Calculated properties

Task: estimate the PBEsol+SOC result for Cs₂CaI₄ (I4/mmm, No. 139) (remark: doubtful: it includes the strain energy of another functional's geometry).
Answer: energy of formation -1.75 eV/atom